Simulation summary

Within DFT-r2SCAN, Cu3Rh3S8 [#166] is found to have an interband contribution to ε2 at 3 eV of 13 and an interband contribution to ε2 at 5 eV of 3.9.
Within r2SCAN+rVV10, C2H8Cl3CuN [#2] is found to have an electron effective mass in a direction tilted 2 degrees from the a axis of 2.9 m₀ and an effective mass of electrons (8° from the normal to the a–c plane) of 21 m₀.
Within DFT-r2SCAN, Ti3MoMn4 [#123] is found to have a plasma energy ħω_p of 3.97 eV, a root mean square (RMS) electron velocity on the Fermi surface of 4.09 ×10⁵ m/s, a ρ0λ product of 13.7 ×10⁻¹⁶ Ω m², an ωp,min of 2.32 eV, a maximum Drude plasma frequency of 4.58 eV and a resistivity scaling figure of merit ρλ for the best axis of 10.1 ×10⁻¹⁶ Ω m².
Within r2SCAN+rVV10, C12H8MnN8 [P21] is found to have a shear elastic modulus of 5.1 GPa, a modulus of elasticity in tension of 13.9 GPa, a Poisson's ratio σ of 0.36, a ρ_calc of 1.75 g/cm^3, a bulk modulus −V(∂P/∂V) of 16.2 GPa and a universal anisotropy index A^U of 4.9.
SrZrPt2Zn2 [P-3m1] was studied in DFT-r2SCAN, where its ε′(633 nm) equals -0.72 and its optical dielectric constant (imaginary part, 633 nm) equals 12.
Within r2SCAN+rVV10, SnAs2Se4 [#166] is found to have an energy separation between the two highest valence bands of 0.33 eV.
Within DFT-r2SCAN, Pb4GdSb3O13 [#160] is found to have a depth of the other spin channel's band edge below the valence band maximum of 0.11 eV and a spin splitting between the conduction band edges of 0.00 eV.
La3Rh3Ga8 [#12] was studied in DFT-r2SCAN, where its (ρλ)_max (worst transport axis) equals 60.6 ×10⁻¹⁶ Ω m².
SrYAl4 [F-43m] was studied in DFT-r2SCAN, where its reflectivity for light of wavelength 450 nm equals 56 %, its reflectivity for light of wavelength 550 nm equals 61 %, its reflectivity for light of wavelength 633 nm equals 57 % and its reflectivity for light of wavelength 650 nm equals 57 %.
LaPt4In [#65] was studied in DFT-r2SCAN, where its reflectivity for light of wavelength 450 nm equals 54 %, its reflectivity for light of wavelength 550 nm equals 61 %, its reflectivity for light of wavelength 633 nm equals 61 % and its reflectivity for light of wavelength 650 nm equals 60 %.
Within r2SCAN+rVV10, SrCa3Pd [Pmn21] is found to have an unscreened Drude plasma frequency ħω_p of 2.16 eV, a minimum unscreened plasma energy over polarizations of 1.99 eV, a lowest volume plasmon energy Ep of 8.82 eV, a LSPR quality factor −ε′/ε″ (λ = 633 nm) of 1.8, a fraction of incident sunlight absorbed by an opaque specimen of 28 % and a visible light transmittance of a 10 nm film of 61 %.
Within DFT-r2SCAN, Na3BiMg2O6 [#12] is found to have an elastic constant C44 of 54.6 GPa, an elastic constant C55 of 55.0 GPa, an elastic constant C66 of 80.9 GPa, an elastic constant C15 of 2.0 GPa, an elastic constant C25 of -1.1 GPa and an elastic constant C35 of 0.9 GPa.